When the band of the bend of OH bonded to Si (the highest in wavenumber of 3 such; one mode per cell) at the reacting site after the step O-H* + Si(nPr)(OMe)3 → O-Si(OMe)3* + C3H8 on α-cristobalite SiO₂(101) surface with 4.9 single silanol groups per nm² (1.6 nm² per periodic cell) is calculated with r2SCAN+rVV10 (remark: not checked against measurements; the product may have lower forms), the integrated IR absorption intensity per cell, polarised along the surface normal is 9.9 km/mol.